Computed values

| Compound | Case | Theory | Remark | Stable charge with the Fermi level at the VBM of Si0.5Ge0.5 [e] | Stable charge with the Fermi level at the CBM of Si0.5Ge0.5 [e] |
|---|---|---|---|---|---|
| vacant Ge site near the interface between a SiO2 layer and the underlying Si0.5Ge0.5(001) held at the in-plane lattice constant of Si | at a depth of 4.9 Å in the Si0.5Ge0.5 from interface 1, with 2 Ge + 2 Si as nearest neighbors | HISS | one site in one model; shallow levels aren't counted; the defect moves or rebonds away from this site; its rebonding leaves an atom further out short of a bond | 0.00 | -2 |